Bi2InSbTe6, two-dimensional (2D) nanosheet by r2SCAN (remark: doubtful) -> electron affinity 4.52 eV
CdSiN2 (R3m), (11-20) surface, 4.8 Å film by PBE -> electron affinity 4.65 eV